First-principles data

compound & case & method & remark & result \\
\hline
SiO$_2$ (amorphous, Si-CH$_3$ coverage 4.1 nm⁻²) & Si atom (in a molecule with no bond to the surface; bonded to 3 O and C) of intact adsorbed (3-aminopropyl)triethoxysilane, surface coverage 0.69 nm⁻² & HSE06 ΔSCF on r2SCAN+rVV10 geometries & its lab check passed, but had no case like this; one small patch, and a learned potential made the glass & core-level Si 2p3/2 binding energy (from the vacuum level of the adsorbate-free surface, calibrated to one measured line) 106.45 eV; core-level Si 2p3/2 binding-energy shift (relative to the substrate's own line) -1.66 eV \\
clean Si(100)-p(2×2) surface with asymmetric dimers & surface Si atom (bonded to 3 Si, and to N of the adsorbate; 0.4 Å below the adsorbate-free surface's top heavy atom; one of 2 alike) beside intact adsorbed HfCp(NMe2)3, surface coverage 0.85 nm⁻² & r2SCAN ΔSCF on r2SCAN+rVV10 geometries & its lab check passed, but had no case like this; partly dissociated, with a bond stretched by over 18% & core-level Si 2p3/2 binding energy (from the vacuum level of the adsorbate-free surface, calibrated to one measured line) 104.77 eV; core-level Si 2p3/2 binding-energy shift (relative to the substrate's own line) 0.52 eV; initial-state part of the Si 2p3/2 shift (relative to the substrate's own line) 0.37 eV; final-state (screening) part of the Si 2p3/2 shift (relative to the substrate's own line) 0.15 eV \\